First-principles data

Formula, Symmetry, System, Theory, Nearest-neighbor K-S distance (charge state 0) [Å], K dopant offset from the lattice site at q = 0 [Å], Nearest-neighbor K-S distance (charge state -1) [Å], K dopant offset from the lattice site at q = -1 [Å], Nearest-neighbor K-S distance (charge state -2) [Å], K dopant offset from the lattice site at q = -2 [Å]
2H-WS2, #194, K substituting for W (KW), HSE06, 2.58, 0.46, 2.62, 0.25, 2.65, 0.03